{"compound": "rhombohedral BCl2CsO3Zn2", "space_group": "R32", "system": "-1.5% biaxial strain in the (0001) plane, other dimensions held", "method": "HSE06", "calculated band-gap energy [eV]": 5.57}
{"compound": "rhombohedral Cd4STe3", "space_group": "R3m", "method": "optPBE-vdW", "remark": "doubtful: the gap is so narrow that the bands may be crossed or inverted", "calculated band-gap energy [eV]": 0.14}
{"compound": "monoclinic Cl4F2Na2Sn", "space_group": "C2/m", "method": "LDA", "calculated band-gap energy [eV]": 2.32}
{"compound": "rhombohedral Al2In3P4Sb", "space_group": "R3m", "system": "+4.5% biaxial strain in the (0001) plane, other dimensions held", "method": "LDA", "calculated band-gap energy [eV]": 0.00}